Calculated properties

We ran r2SCAN+D3(BJ) on the point defect Vac_Hf^{0} (next to 1 C and 1 N) in Al2CHf6N (space group C2/m) (30-atom simulation cell, with respect to the elemental phases) (remark: doubtful: it includes the strain energy of another functional's geometry) and found that its formation energy is 4.4 eV.

When the point defect Vac_Cd^{0} in ordered Zn0.25Cd0.75O (space group P-43m) (32-atom simulation cell, with respect to the elemental phases) is calculated with PBE+D3(BJ) (remark: doubtful: it includes the strain energy of another functional's geometry), the formation energy is 5.4 eV.

We ran PBE on the point defect Ge_i^{0} in β-germanium nitride (28-atom simulation cell, Ge-rich chemical potentials) (remark: doubtful: it includes the strain energy of another functional's geometry) and found that its formation energy is 4.8 eV.

We ran r2SCAN on the point defect Vac_O^{0} (site 1 of 3) in ordered Ba0.5Sr0.5RuO3 (space group Imm2) (30-atom simulation cell, with respect to the elemental phases) (remark: doubtful: it includes the strain energy of another functional's geometry) and found that its formation energy is 3.8 eV.

We ran AM05 on the point defect Bi_W^{0} in AlBiW (space group I4mm) (27-atom simulation cell, with respect to the elemental phases) (remark: doubtful: it includes the strain energy of another functional's geometry) and found that its formation energy is 1.8 eV.

We ran PET-OMat-S (machine-learned potential) on a neutral Al vacancy (site 1 of 4) in InAl4Sb5 (space group Cm) (30-atom cell, from the pure elements) and found that its formation energy is 2.3 eV.

When the point defect Vac_Sn^{0} in Ge3Si2Sn (space group P3m1) (24-atom simulation cell, with respect to the elemental phases) is calculated with LDA (remark: doubtful: it includes the strain energy of another functional's geometry), the formation energy is 2.0 eV.

We ran r2SCAN on the point defect Vac_Hf^{0} (site 2 of 2) in ordered Hf0.75Ti0.25C (space group C2/m) (32-atom simulation cell, with respect to the elemental phases) (remark: doubtful: it includes the strain energy of another functional's geometry) and found that its formation energy is 9.3 eV.

We ran PBE+D3(BJ) on the point defect Al_Se^{0} in ordered AlSe0.5S0.5 (space group P-6m2) (32-atom simulation cell, with respect to the elemental phases) and found that its formation energy is 4.1 eV.

We ran PET-OMat-S (machine-learned potential) on the point defect Vac_I^{0} in CsCl-type cesium iodide (32-atom simulation cell, Cs-rich chemical potentials) and found that its formation energy is -0.1 eV.

We ran WC on the point defect O_i^{0} in ordered Ta0.5Nb0.5C (space group R-3m) (28-atom simulation cell, with respect to the elemental phases) (remark: doubtful: it includes the strain energy of another functional's geometry) and found that its formation energy is 1.4 eV.

We ran r2SCAN on the point defect Va_Ti^{0} in O4TiV (space group Pc) (36-atom simulation cell, with respect to the elemental phases) (remark: doubtful: it includes the strain energy of another functional's geometry) and found that its formation energy is 7.5 eV.

When the point defect Vac_S^{0} (site 1 of 2) in ordered NbSSe0.5Te0.5 (space group P3m1) (24-atom simulation cell, with respect to the elemental phases) is calculated with PBE+D3(BJ), the formation energy is 3.1 eV.

We ran PBEsol on a neutral Si vacancy (site 5 of 5) in Si5C4Ge (space group Cm) (30-atom cell, from the pure elements) and found that its formation energy is 0.3 eV.

When the point defect C_W^{0} (site 2 of 2) in C2SiW (space group P3m1) (-0.5% biaxial strain in the (0001) plane of the ordered structure, 32-atom supercell, referenced to the pure elements) is calculated with MACE-MPA-0 (machine-learned potential), the formation energy is 3.3 eV.

When the point defect Vac_Ca^{0} in calcium chloride (CaCl2) (space group Fm-3m) (24-atom simulation cell, Cl-rich chemical potentials) is calculated with LAK (remark: doubtful: it includes the strain energy of another functional's geometry), the formation energy is 2.2 eV.